Calculated properties

When the CH3CH(CH2)CH3 detachment step on Al–Ir-terminated IrAl(110) (AlCp(CH3CH(CH2)CH3)2* → AlCp(CH3CH(CH2)CH3)* + CH3CH(CH2)CH3*) is calculated with optB88-vdW//rev-vdW-DF2 (remark: this method puts whole depositions too far uphill), the energy of reaction with all species adsorbed separately is -0.40 eV.